Simulation summary

| Crystal | Space group | Functional | Result |
|---|---|---|---|
| barium molybdenum fluoride Ba2Mo2F11 | P3_2 | r2SCAN+U | net moment 0.33 μB per atom |
| uranium rhenium boride UReB4 | Cmmm | DFT (r2SCAN) | elastic constant (C11) 592 GPa; elastic constant (C12) 80.6 GPa; elastic constant (C13) 128 GPa; elastic constant (C22) 553 GPa; elastic constant (C23) 141 GPa; elastic constant (C33) 449 GPa |